First-principles data

clean GaN(10-10) surface, C atom (in C3H9Si; bonded to 3 H and Si; C-Si 1.86 Å; one of 2 alike) of the adsorbed product of the step SiMe3(NMe2) → SiMe3* + NMe2*, surface concentration Γ = 1.01 nm⁻²
functional: HSE06 ΔSCF on r2SCAN+rVV10 geometries
remark: not checked against measurements; the product may have lower forms
C 1s core-level shift relative to C bonded to 3 H and one Si in gas-phase SiMe3(NMe2): -1.12 eV

single-atom Mo on a suspended graphene sheet with a 4N-substituted divacancy rim
functional: HSE06+rVV10 on r2SCAN+rVV10 geometries
remark: not checked against measurements; leaving the opening costs more
penetration barrier through the sheet from the landing site: 0.20 eV